First-principles data

1. Ge(111) whose top-layer Ge atoms each carry one H, etch step (*Ge)3GeCl + Cl(g) → (*Ge)2GeCl2 + *Ge• (Cl• breaking the Ge-Ge back bond), 1.25 nm² cell: rev-vdW-DF2//r2SCAN+rVV10 (remark: not checked against measurements; its electronic state is in doubt; without the halogen atom's spin-orbit coupling) energy of reaction at the most stable site found, referenced to the separated reactants -1.34 eV
2. Zn_2 cluster on a 1T-HfS2 monolayer, lowest form found, unreacted with the surface: HSE06+D3(BJ)//r2SCAN+rVV10 (remark: the same calculation in r2SCAN+rVV10 missed its lab check) energy gain per atom on clustering of isolated adatoms (positive if clustering is favourable) -0.04 eV, E_(N−1) + E1 − EN (adsorbed clusters and isolated adatom) -0.08 eV, average binding energy per atom of the supported cluster, free-atom reference (positive = bound) 0.33 eV
3. V2AlC (P63/mmc), Cl_i migration, at the highest saddle for diffusion within the (001) plane, Cl next to 3 V and 3 Al and 1 C: r2SCAN meta-GGA shortest Cl-V interatomic distance 2.16 Å, shortest Cl-Al interatomic distance 2.22 Å, shortest Cl-C interatomic distance 2.66 Å, distance between the Cl atom and the closest Al site of the perfect lattice 1.73 Å, Cl jump distance 1.81 Å
4. bare Cu(111), C atom (in CO; bonded to O, and to 3 Cu of the surface; one of 2 alike) of the adsorbed product of the step Co(C5H5)(CO)* → Co(C5H5)* + CO* (earlier: CoCp(CO)2 dissociates at its bond to CO), coverage 1.14 per nm²: PBEsol ΔSCF on r2SCAN+rVV10 geometries (remark: not checked against measurements; may be in another magnetic state; the product may have lower forms) vacuum-referenced C 1s binding-energy shift ΔEb (adsorbate-free work function φ added) from C attached to O and Co in gaseous (η⁵-C₅H₅)Co(CO)₂ -2.18 eV
5. alpha-quartz SiO2 (P3221), Ga–Al defect pair (Ga_Si–Al_Si), in its lowest form at each charge: r2SCAN meta-GGA (remark: the pair may not be bound; not checked against measurements) E(-1/-2) - E_VBM 2.52 eV, linear pressure coefficient of ε(-1/-2) − E_VBM -9 meV/GPa, pressure coefficient of the depth of the (-1/-2) charge transition level below the conduction band edge 102 meV/GPa
6. Al3Ti (I4/mmm), freestanding NW (wire axis ∥ [100], D = 1.02 nm), D022 structure, 20 atoms per repeat, as Al15Ti5: r2SCAN meta-GGA (remark: this method missed its lab check on elements' work functions; magnetic here, unlike the bulk, perhaps spuriously) work function Φ 4.07 eV
7. Rh(100) surface carrying 7.0 adsorbed bromine atoms per nm², with no termination before adsorption, removal of one surface atom as RhBr3(g), 1.15 nm² cell: RPBE//r2SCAN+rVV10 (remark: not checked against measurements; an upper bound; its electronic state is in doubt; r2SCAN+rVV10's magnetism here may be an artefact) minimum removal energy over the sites sampled, any ligands coming from the surface 3.78 eV
8. amorphous gallium zinc oxide with an atomic Ga:Zn ratio of 1:2, O atom (bonded to 4 Zn; 3.67 Å from the defect) at an O vacancy (charge +2; the missing O was bonded to 1 Ga and 2 Zn; nearest metals Zn at 2.4 Å, Ga at 2.4 Å, Zn at 3.0 Å, Zn at 3.2 Å and Zn at 3.5 Å): HSE06 on r2SCAN geometries (remark: such values missed their lab check; a learned potential made the glass) ¹⁷O QCC (C_Q) -2.76 MHz